Computed values

reaction TiCpCl* → Ti(Cp)* + Cl* on Al-terminated Al3Ti(110) by RPBE//rev-vdW-DF2 (remark: this method puts whole depositions too far uphill) -> ΔE of reaction with adsorbates at infinite separation -0.11 eV